Simulation summary

PBE predicts that BaMn3Ni6P5 (space group P63/mmc) has an enthalpy of formation of -0.6 eV atom⁻¹.

PET-OMat-S (machine-learned potential) gives beta-Sn (space group I41/amd) (+1% biaxial strain in the (110) plane) a strain energy of 1.361 meV/atom and a ⟨σ<sub>∥</sub>⟩ (tension positive) of 0.728 GPa.

PBEsol gives TiHfPb<sub>2</sub>O<sub>6</sub> (space group R3m, No. 160) an elastic stiffness constant C<sub>13</sub> of 85.56 GPa, an elastic stiffness constant C<sub>33</sub> of 217.2 GPa, an elastic stiffness constant C<sub>44</sub> of 25.35 GPa, a Poisson's ratio (Hill) of 0.360, a polycrystalline longitudinal sound velocity of 4.666 km/s and a transverse sound velocity v<sub>t</sub> of the polycrystalline aggregate of 2.184 km/s.

PET-OMat-S (machine-learned potential) predicts that In3AlP2As2 (space group Cm) (+2% biaxial strain in the (001) plane) has a strain energy of 6.449 meV/atom and a ⟨σ<sub>∥</sub>⟩ (tension positive) of 1.925 GPa.